Calculated properties

## ordered In$_{0.5}$Ga$_{0.5}$Sb (P3m1), $\mathrm{Sn_{Sb}}$ (next to 1 Ga and 3 In), 25% Sn substitution
SCAN results
computed E$_{LUMO}$ − E$_{HOMO}$: 0.000 eV

## Rb2Mg8YLuSb8 (C2/m)
GGA-PBEsol results
transverse acoustic velocity v$_{T}$ in polycrystalline form: 2.364 km/s
Debye temperature (elastic): 254.2 K

## (11-20)-oriented magnesium metasilicate surface (R3c), 7.3 Å slab
GGA-PBE results
ionization potential: 6.6 eV

## InSc$_{2}$N$_{3}$ (Immm)
GGA-PBEsol results
atomic volume: 12 Å³/atom